{"formula": "orthorhombic Mg3La2YZn6In3", "sg": "F222", "xc": "vdW-DF-cx", "remark": "doubtful: it includes the strain energy of another functional's geometry", "energy of mixing from MgLaZn2In and MgYZn2In in the F222 structure [meV/atom]": 2.786}
{"formula": "monoclinic Mg3LaY2Zn6In3", "sg": "C2", "xc": "SOGGA", "remark": "doubtful: it includes the strain energy of another functional's geometry", "energy of mixing from MgLaZn2In and MgYZn2In in the F222 structure [meV/atom]": 1.330}